According to PET-OMat-S (machine-learned potential), In3ScY2Se6 (010) (space group C2/m, #12) (t_film = 12.0 Å) has an E_surf of 0.52 J/m^2.
At the PET-OMat-S (machine-learned potential) level, the (110) surface of Ti4RuCoCu2 (space group P4mm) (4.3 Å film) shows an E_surf of 1.71 J/m^2.
At the PET-OMat-S (machine-learned potential) level, the (100) surface of MnAuO3 (space group P21/m) (4.4 Å film) (remark: not the ground state) shows an E_surf of 0.46 J/m^2.
According to DFT-PBEsol, Al2GaB2N5 (010) (space group Imm2, #44) (t_film = 7.1 Å) has an E_surf of 2.92 J/m^2.